First-principles data

[PBEsol] Pt2Si in I4/mmm, (101) surface: γ_surf = 1.52 J/m^2